Li3Ca2USe6 (space group C2/m)
functional: r2SCAN
me* along a: 4.2 m_0
electron effective mass along b: 4.3 m_0